First-principles data

Calculations on AlMo3 (Fm-3m) with LDA yield an average volume per atom of 14.7 Å3/atom. With GLLB-SC, we obtain for ZnGaAlS4 (I-4) a me* of 0.29 m0. With r2SCAN, we obtain for Ta5W2 (C2/m) ((001) in-plane biaxial strain of -1.5%) an average volume per atom of 17.1 Å3/atom. With PET-OMat-S (machine-learned potential), we obtain for PdPbS (Pca21) a K0 of 79 GPa. Calculations on CaNbVO6 (Cm) ([010]–[100] shear strain: +3%) with r2SCAN yield a threshold energy for strong absorption (10 per micrometer) of 3.067 eV, a reflectance R at λ = 589 nm of 17.09 %, a n at 589 nm of 2.409, an optical extinction coefficient at a wavelength of 589 nm of 0.000, a n at 193 nm of 2.033 and an optical extinction coefficient at a wavelength of 193 nm of 1.259. Calculations on La2CoAg (P2/m) with PET-OMat-S (machine-learned potential) yield a lowest ω_opt(Γ) (< 0 if imaginary) of 42.30 cm^-1. With PBEsol, we obtain for Y6CP2S3 (C2/m) ([100]–[010] shear strain: +1.5%) a DOS within ~0.4 eV of EF of 0.248 states/eV per atom, a strain energy of 0.764 meV atom⁻¹ and a τ of 0.801 GPa. With HISS+SOC, we obtain for SbTe3 (Cmcm) a DOS within ~0.2 eV of EF of 0.341 states/eV per atom.